rhombohedral ScGaN2 [R-3m], pressurized to 4 GPa by DFT (PBEsol) → hole conductivity effective mass (directional harmonic mean) 0.644 m_e
tetragonal K2HgO2 [I4/mmm] by GLLB-SC (remark: doubtful) → hole conductivity effective mass (directional harmonic mean) 3.249 m_e
trigonal Ga2AlP2As [P3m1] by r2SCAN+rVV10 → hole conductivity effective mass (directional harmonic mean) 0.252 m_e
tetragonal Al2AsSb [P-4m2], (001) in-plane biaxial strain of +0.75% by r2SCAN meta-GGA → hole conductivity effective mass (directional harmonic mean) 0.220 m_e, strain energy per atom 0.895 meV atom⁻¹, average in-plane stress (tensile positive) 0.749 GPa